First-principles data

Crystal	System	Method	Remark	log10 of the backward rate constant (s⁻¹) at 250 °C	log10 γ (γ = reaction probability per collision) at 250 °C
amorphous HfO2 with 6.7 OH per nm²	reaction O-H* + SiMe2(nOct)(NMe2) → O-SiMe2(nOct)* + HNMe2 (SiMe2(nOct)(NMe2) = (dimethylamino)dimethyl(octyl)silane), 2.39 nm² cell, gas at 10 Pa	transition-state theory on optB88-vdW//r²SCAN+rVV10	r2SCAN+rVV10 missed its lab check on sticking probabilities; a lower path may exist; one patch of a glass that a learned potential made	-4.8	-6.7